Computed values

The (100) surface of Ga2S3 [Imm2] (12.6 Å film) was studied in LDA, where its VBM depth below vacuum equals 6.14 eV.

The (110) face of SnGeSi [C2/m] (H-passivated thin film, t = 7.9 Å) was studied in PW91, where its VBM depth below vacuum equals 5.00 eV.

A sheet of ordered In<sub>0.5</sub>Ga<sub>0.5</sub>Se [P-3m1] (3L) was studied in HSE06@PBE (remark: doubtful), where its VBM depth below vacuum equals 5.87 eV.

Within r2SCAN+rVV10, a sheet of WSSe [P-3m1] (2L) is found to have a VBM depth below vacuum of 4.70 eV.